Computed values

Task: estimate the r²SCAN (VASP, relaxed, k points: 4) result for Ga for Ge in the film (site 13, with 8 Ti and 1 Si as neighbours) at a contact of amorphous Ti0.50(Si,Ge)0.50 on Si0.5Ge0.5, sample 3.
Answer: segregation energy from the bulk -0.12 eV, shift of the electron barrier 0.000 eV and volume added by the dopant -0.182 Å³

Task: estimate the RPA (VASP) result for adsorbed oxygen on a single-layer Ta skin on Nb(110).
Answer: O adsorption energy from 1/2 to 1 ML -3.99 eV